Calculated properties

## OH-terminated α-cristobalite SiO₂(101) (single silanols, 4.9 OH/nm²), MoOCl4 adsorbed, at a gas pressure of 10 Pa, in a 1.63 nm² simulation cell
transition-state theory on ωB97M-V//r2SCAN+rVV10 results
remark: not checked against measurements
log10 of the equilibrium fractional coverage by the intact molecule, ignoring reactions (250 °C): -4.9

## gas-phase reaction Sn(OEt)4 + HF → SnF(OEt)3 + EtOH
CCSD(T)//PBE0-D3(BJ) results
remark: not checked against measurements; the saddle lies below the separated products; the reactants first form a complex; the barrier from the reactants' complex may be much higher
activation enthalpy at 298 K (one step, from separated reactants): -27.5 kJ/mol

## the reaction CH2CH* → CH2C* + H* on Al-terminated RuAl(100)
harmonic transition-state theory on RPBE//rev-vdW-DF2 results
log10 of the forward rate constant in s⁻¹ (200 °C): -0.4
log10 of the forward rate constant in s⁻¹ (300 °C): 1.7
log10 of the forward rate constant in s⁻¹ (400 °C): 3.2
log10 of the backward rate constant in s⁻¹ (300 °C, per site at unit coverages): 10.0

## 2H-tungsten diselenide, interstitial Al (Alᵢ)
DFT-HSE06 results
remark: a lower state may be missing; this method missed its lab check on levels
zero phonon line (electron capture at charge +2): 1.19 eV
relaxation energy (electron capture at charge +2): 0.04 eV
emission peak if radiative (electron capture at charge +2): 1.15 eV
emission width at 300 K (electron capture at charge +2): 0.11 eV

## Ge(111) with top-site H termination (one H per top Ge atom) and 0.8 I per nm² substituted for H, reaction H(surface) + HI(g) → I(surface) + H2(g), lateral cell area of 1.25 nm²
(RPA+rSE)@PBEsol//r2SCAN+rVV10 results
remark: r2SCAN+rVV10 missed its lab check on metals
mean reaction energy (from zero up to this coverage): -1.11 eV

## [GeCl₄(OH)₂]²⁻(aq), singlet octahedral complex
B3LYP-D4/C-PCM with 12 explicit outer waters results
remark: a species often fell apart among outer waters
mean bond length from Ge to Cl: 2.377 Å
mean bond length from Ge to hydroxide: 1.864 Å
number of hydrogen bonds donated to the outer waters: 1
number of hydrogen bonds accepted from the outer waters: 8

## Cu at the symmetric [1-100] tilt grain boundary with (11-24) boundary plane in hcp Ru, on a Ru site at a distance of 1.8 Å from the grain boundary plane, 1 solute atom per 0.65 nm² of boundary
DFT-r2SCAN results
remark: this method missed its lab check
segregation energy from a substitutional site in bulk Ru (negative if bound): -0.22 eV

## adsorbate-free Cu (111) facet, surface Cu atom (bonded to 9 Cu; level with the surface's top heavy atom; one of 16 alike)
r2SCAN+rVV10 results
shortest bond length Cu-Cu: 2.50 Å
longest bond length Cu-Cu: 2.52 Å

## gas-phase dissociation ZrF4(PMe3)⁺ → ZrF4⁺ + PMe3
ωB97M-V//ωB97X-D3(BJ) results
remark: not checked against measurements
dissociation energy at 0 K: 6.19 eV

## aluminum nitride in No. 186, B replacing Al at the I_2 fault, (0001) plane,, charge state 0
DFT-r2SCAN results
remark: not checked against measurements
segregation energy (on the site nearest the fault plane, negative if bound): 0.083 eV
segregation energy (on the lowest site near the fault, negative if bound): -0.004 eV
change in the fault energy per 1% of sites (estimated for a dilute random solution): -1.6 mJ/m²

## La₂Pd₂In in No. 127, after r2SCAN structural relaxation
HSE06 + Boltzmann transport with a constant relaxation time results
remark: the same calculation in r2SCAN missed its lab check on Hall coefficients for a constant mean free path; the mean Hall coefficient's sign depends on the scattering that is assumed
ordinary weak-field Hall coefficient at 295 K (negative if electron-like) (field along a): 0.110 ×10⁻¹⁰ m³/C
ordinary weak-field Hall coefficient at 295 K (negative if electron-like) (field along c): 0.020 ×10⁻¹⁰ m³/C
ordinary weak-field Hall coefficient at 295 K (negative if electron-like) (averaged over directions): 0.080 ×10⁻¹⁰ m³/C

## Si(110)/SiO₂ interface, Si dangling bond (backed by three Si, a centre of the Pb family) near the interface, 0.8 Å into the Si from interface 2, total charge 0, reaction: Si• + H2 → Si-H + H
RPBE + transition-state theory with a kT/h prefactor results
remark: one path at one site in one model; the released atom ends up bonded, not free; the same calculation in HSE06 missed its lab check
log10 of the zero-point-corrected forward rate per second (at 125 °C): 2.8
log10 of the zero-point-corrected forward rate per second (at 400 °C): 7.2

## amorphous SiOCN with 11% H (modelled as Si40O40N18C10H14), one Ar atom, at one cell's bottleneck, in a ring of 9 Si, 2 C, 4 N and 3 O atoms, centred 1.92 Å from the nearest atom of the undisturbed glass, closest contact Ar to H 2.41 Å
r2SCAN+rVV10 results
remark: the glass is a bond-switching model
length of the hop over the barrier: 8.5 Å
largest net move of an atom of the glass in the hop over the barrier: 0.2 Å
barrier of that single hop from its shallower side (at coarser settings): 1.23 eV
barrier of that single hop from its deeper side (at coarser settings): 1.51 eV

## rutile TiO2 with 1 Mg for Ti and 2 interstitial H in 16 formula units, lowest arrangement found, stress-free, space group P1, the ideal rutile cell's axes a ≤ b
DFT-PBEsol results
remark: the same calculation in r2SCAN+rVV10 missed its lab check; the rutile cell can't hold a distortion that may lower it; functionals disagree on whether it's polar; the cell is polar, so this may be a frozen ferroelectric's response; undoped rutile TiO2 comes out much too soft
soft-mode frequency along a: 60 cm-1
soft-mode frequency along b: 60 cm-1
soft-mode frequency along c: 32 cm-1
soft-mode share of the ionic permittivity along a: 0.10
soft-mode share of the ionic permittivity along b: 0.36
soft-mode share of the ionic permittivity along c: 0.69

## β-Si₃N₄(0001) bearing 6.0 NH₂ groups and 6.0 NH groups per nm², reaction N-H* + Ta(NtBu)(NEt2)3 → N-Ta(NtBu)(NEt2)2* + HNEt2 (first ligand exchange), 1.50 nm² slab cell
RPBE//r2SCAN+rVV10 results
remark: not checked against measurements
adsorption energy before reaction (negative if bound): 0.81 eV
reaction energy (from the separated reactants to the separated products): 0.58 eV
reaction energy (from the separated reactants to the separated products, at the best site found): 0.59 eV
reaction energy (from the separated reactants to the adsorbed products, before desorption): 3.00 eV

## dissociation of adsorbed SiHF₃ into adsorbed SiF₃ and H on Mo(110)
harmonic transition-state theory on rev-vdW-DF2 results
remark: this method missed its lab check on barriers; it probably has a faster way to split; no saddle, as the path falls straight to the products
log10 of the forward rate constant in s⁻¹ (200 °C): 12.2
log10 of the forward rate constant in s⁻¹ (300 °C): 12.2
log10 of the forward rate constant in s⁻¹ (400 °C): 12.2
log10 of the backward rate constant in s⁻¹ (300 °C, per site at unit coverages): -1.0
log10 of the reaction probability per collision from the gas (300 °C): -1.3